Methoxo(methyl)bis(methylcyclopentadienyl)hafnium adsorbed on a full inhibitor layer of butanal (bound by butanal → C4H8O*; 0.9 per nm²) on a-Si$_3$N$_4$ with 4.3 NH$_2$/nm² and 4.3 NH/nm² (1.16 nm² supercell) was studied in optB88-vdW//r2SCAN+rVV10 (remark: not checked against measurements; one patch of a glass that a learned potential made; the slab has a lower form), where its non-dissociative adsorption energy (negative if bound) equals -1.40 eV. the reaction CH3CC* → CH3C* + C* on Rh(111) was studied in rev-vdW-DF2 (remark: this method missed its lab check), where its transition-state energy relative to the adsorbed reactant equals 0.71 eV. interstitial Cu at the Σ13 (510)[001] symmetric tilt grain boundary in diamond-cubic Si (most stable interstitial site, charge +1, one solute atom per 1.51 nm²) was studied in DFT-r2SCAN (remark: not checked against measurements; no finite-size charge correction), where its impurity segregation energy, bulk Si interstitial site as zero (negative = exothermic segregation) equals -0.50 eV. Within r2SCAN+rVV10, TiF$_4$-adsorbed hydroxylated m-ZrO$_2$ ($\bar{1}$11) surface, 4.5 bridging OH groups/nm² (non-dissociative adsorption, θ = 0.75 nm⁻²) (remark: not checked against measurements; a bond of the surface opens) is found to have an adsorption energy, defined as E(adsorbate/surface) − E(surface) − E(free adsorbate) of -3.12 eV. the gas-phase dissociative ionization e⁻ + BBrI2 → BI2⁺ + Br + 2 e⁻ was studied in PBE0-D3(BJ)//ωB97X-D3(BJ) (remark: not checked against measurements), where its 0 K thermochemical threshold energy equals 11.02 eV. an O vacancy near the interface of SiO2 on 4H-SiC(11-20) (0.0 Å into the amorphous SiO2 from interface 1, total charge 0, reaction: Si-Si + H2O → Si-OH + H-Si) was studied in DFT-HSE06 (remark: one path at one site in one model; an end point may not be fully relaxed; may include a change elsewhere in the stack; not checked against measurements), where its reverse activation energy equals 1.56 eV. the bond scission of adsorbed Al(CH$_3$)$_2$F that gives Al(CH$_3$)F* and CH$_3$* on the Al-terminated (110) surface of Al$_3$Ti was studied in rev-vdW-DF2, where its Al-C bond length in the transition state (breaking bond) equals 2.47 angstrom, its modulus of the imaginary harmonic frequency of the transition structure on a rigid slab equals 33 cm^-1, its net adsorbate charge at the transition state from Bader analysis equals -1.17 e and its ZPVE correction to the forward barrier height equals 0.01 eV. Within rev-vdW-DF2, CH$_3$CH$_2$CH_ads on ruthenium (10$\bar{1}$5) (remark: this method missed its lab check) is found to have a formation energy with CH$_4$(g) and H$_2$(g) as reference states of 1.43 eV.